crystal; symmetry; system; functional; remark; result
tetragonal SnPb₇S₂Se₄Te₂; I4/mmm; -; DFT-PBEsol; -; V/N 28.9 Å^3/atom
La2Y2BiSb; Imma; -; optB88-vdW; doubtful: it includes the strain energy of another functional's geometry; E_form -0.80 eV/atom
YScAgCu; F-43m; -; HSE12; doubtful; Fermi velocity averaged over the Fermi surface 5.846 10⁵ m/s
monoclinic K₂HOBr; P2₁/m; (010) surface plane, d_slab = 8.4 Å; TASK; -; ionization potential 5.05 eV
Ag₂HfCl₆; -; neutral vacant Cl site in a sheet, supercell of 36 atoms; DFT (r2SCAN); -; "net μ_spin per cell 1 μB; maximum local spin moment 0.147 μB"
tetragonal VCo₃Ga₂; P4/mmm; (110) surface plane, d_slab = 7.6 Å; HSE12s; -; WF 4.60 eV
monoclinic TaSnPtS₆; Cm; -; optB86b-vdW; doubtful: it includes the strain energy of another functional's geometry; E_form -0.69 eV/atom
Hf2ZrTaSe8; Pm; sheet, 2 layers; vdW-DF2; -; WF 5.31 eV
Ti2CoAu; P21/m; -; DFT (r2SCAN); -; density of electronic states g(E) within roughly 0.4 eV on either side of the Fermi level 0.784 states/eV per atom
hexagonal RhZn₂Ga; P6₃/mmc; (0001) surface plane, d_slab = 4.0 Å; DFT (r2SCAN); doubtful; density of electronic states g(E) within roughly 0.2 eV on either side of the Fermi level 0.527 states/eV per atom
AlAsSiS; P3m1; -; rVV10; -; electron effective mass m* 0.50 mₑ
trigonal ordered Ta₀.₅Nb₀.₅N; P3m1; Nb-site Ti (site 4 of 4), 8.33% Ti doping; hybrid DFT (HSE06); -; density of electronic states g(E) within roughly 0.4 eV on either side of the Fermi level 0.166 states/eV per atom
triclinic ordered GaAs₀.₅Sb₀.₅; P1; As-site Te (site 2 of 2), substitution level 1/8; MACE-MPA-0 (machine-learned potential); -; energy of substitution 0.12 eV
In2MnNiO6; P21/c; (010) surface, 5.3 Å film; DFT-PBEsol; -; EA 5.21 eV
tetragonal Cd₃Zn₂SeTe₄; I4̄m2; (100) surface plane, d_slab = 4.4 Å; DFT-PBEsol; -; surface energy per unit area 0.25 J m⁻²
RbKMgH4; I4mm; -; PBEsol+D3(BJ); -; electron effective mass m* 0.45 mₑ
Mo3B2; P4/mbm; Sc substituting for Mo (6-fold site), 1 in 18; DFT (LDA); -; density of electronic states g(E) within roughly 0.4 eV on either side of the Fermi level 0.497 states/eV per atom
tetragonal Al₃AsSb₂; I4̄m2; (100) surface plane, d_slab = 4.3 Å; PET-OMAD-S (machine-learned potential); -; surface energy per unit area 0.57 J m⁻²
triclinic Cs₂ThH₂S₄; P1̄; S-site P (next to 2 Th), substitution level 1/16; HISS; -; "calculated energy gap between occupied and unoccupied states 1.731 eV; net μ_spin per cell 1 μB; maximum local spin moment 0.605 μB"
cubic ScZrPtPd; F4̄3m; (110) surface plane, d_slab = 4.6 Å; r²SCAN+SOC; -; density of electronic states g(E) within roughly 0.2 eV on either side of the Fermi level 0.804 states/eV per atom
rhombohedral MgHg₃SeTe₃; R3m; (112̄0) surface plane, d_slab = 6.8 Å; DFT-PBEsol; -; EA 4.15 eV
Ag3In2Sn2; C2/m; (001) surface, 9.6 Å film; DFT (r2SCAN); doubtful; density of electronic states g(E) within roughly 0.2 eV on either side of the Fermi level 0.368 states/eV per atom
monoclinic Hf₃GeO₈; P2/m; neutral vacant Hf site (site 2 of 2), 24-atom supercell, referenced to the pure elements; hybrid DFT (HSE06); doubtful: it includes the strain energy of another functional's geometry; formation enthalpy 18.10 eV
scheelite-type SrMoO₄; -; O-site H, 2.5% H doping; r²SCAN+D3(BJ)-ATM; -; net μ_spin per cell 1 μB